Calculated properties

Calculations on Mn2O(PO4) [Pnma] with r2SCAN+U shifted to the HSE06 gap yield a refractive index at 589 nm (along a) of 2.15, a refractive index at 589 nm (along b) of 2.24 and a refractive index at 589 nm (along c) of 2.11. Calculations on AgAl(SeO<sub>4</sub>)<sub>2</sub> [P-3] with r2SCAN shifted to the HSE06 gap yield a refractive index at 589 nm (across c) of 1.80 and a refractive index at 589 nm (along c) of 1.79. Calculations on K5AlW6O22 [C2] with r2SCAN shifted to the HSE06 gap yield a refractive index at 589 nm (along a) of 1.88, a refractive index at 589 nm (perpendicular to the ab plane) of 1.91 and a refractive index at 589 nm (along b) of 1.92. Calculations on YInTeO6 [P-31c] with r2SCAN shifted to the HSE06 gap yield a refractive index at 589 nm (across c) of 1.91 and a refractive index at 589 nm (along c) of 1.86. Calculations on Rb<sub>2</sub>BaNpS<sub>4</sub> [P2/m] with r2SCAN+rVV10 shifted to the HSE06 gap yield a refractive index at 589 nm (at 35° from c) of 2.06, a refractive index at 589 nm (along b) of 2.27 and a refractive index at 589 nm (at 17° from a) of 2.29. Calculations on Cs<sub>2</sub>PoF<sub>6</sub> [P-3m1] with r2SCAN shifted to the HSE06 gap + spin-orbit coupling yield a refractive index at 589 nm (across c) of 1.66 and a refractive index at 589 nm (along c) of 1.64. With r2SCAN+rVV10 shifted to the HSE06 gap, we obtain for CsKNa2Te2 [P4mm] a refractive index at 589 nm (across c) of 2.18 and a refractive index at 589 nm (along c) of 2.20. With r2SCAN+U+rVV10 shifted to the HSE06 gap, we obtain for TlCdFe2Cl8 [P1] a refractive index at 589 nm (at 42° from a) of 1.92, a refractive index at 589 nm (at 50° from b) of 1.92 and a refractive index at 589 nm (at 20° from c) of 1.99. With r2SCAN shifted to the HSE06 gap, we obtain for KBe<sub>2</sub>AsH<sub>2</sub> [Cmcm] a refractive index at 589 nm (along a) of 2.12, a refractive index at 589 nm (along b) of 2.28 and a refractive index at 589 nm (along c) of 2.26. Calculations on Sr2Ag2TeSF2 [P4mm] with r2SCAN shifted to the HSE06 gap yield a refractive index at 589 nm (across c) of 2.56 and a refractive index at 589 nm (along c) of 2.50. Calculations on Cs2NpCl4F2 [C2/m] with r2SCAN+rVV10 shifted to the HSE06 gap yield a refractive index at 589 nm (nearly perpendicular to the bc plane) of 1.60, a refractive index at 589 nm (along b) of 1.65 and a refractive index at 589 nm (at 5° from c) of 1.66. With r2SCAN+rVV10 shifted to the HSE06 gap, we obtain for Cs2Pr2ThTe6 [C2/m] a refractive index at 589 nm (perpendicular to the ab plane) of 2.55, a refractive index at 589 nm (along b) of 2.94 and a refractive index at 589 nm (along a) of 2.94. With r2SCAN+rVV10 shifted to the HSE06 gap, we obtain for C<sub>15</sub>H<sub>10</sub>KNO<sub>5</sub> [P2<sub>1</sub>] a refractive index at 589 nm (along b) of 1.58, a refractive index at 589 nm (at 50° from c) of 2.08 and a refractive index at 589 nm (at 40° from a) of 2.13. With r2SCAN shifted to the HSE06 gap, we obtain for CuScS<sub>2</sub> [P3m1] a refractive index at 589 nm (across c) of 3.19 and a refractive index at 589 nm (along c) of 3.26. With r2SCAN shifted to the HSE06 gap, we obtain for TbHo<sub>2</sub>TmN<sub>4</sub> [P2/m] a refractive index at 589 nm (at 31° from c) of 2.93, a refractive index at 589 nm (at 51° from a) of 2.94 and a refractive index at 589 nm (along b) of 2.94. With r2SCAN+U shifted to the HSE06 gap, we obtain for KSrCrO<sub>4</sub> [Pnma] a refractive index at 589 nm (along a) of 1.94, a refractive index at 589 nm (along b) of 2.00 and a refractive index at 589 nm (along c) of 1.95.